| compound | case | method | remark | electric quadrupole coupling constant C_Q of the O-17 nucleus [MHz] |
|---|---|---|---|---|
| amorphous InGaZnO4 (cooled at 270 K/ps) | O atom (bonded to 1 Ga and 3 Zn; 2.72 Å from the defect) at interstitial H (charge -1; as a hydroxyl; nearest metals Ga at 2.5 Å, Ga at 2.6 Å, Zn at 2.6 Å, Ga at 2.8 Å and Zn at 2.9 Å) | LAK on r2SCAN geometries | such values missed their lab check; a learned potential made the glass; it may ionize in a larger cell; metals trap two of the electrons, and in HSE06 such forms are almost never as stable as charge +1 | 2.29 |